KRbCrH5 in Pmmm by LDA (remark: not the ground state; doubtful: it includes the strain energy of another functional's geometry) -> energy relative to the composition-weighted average of Rb2CrH5 and K2CrH5 in their P4/mmm forms -0.135 meV per atom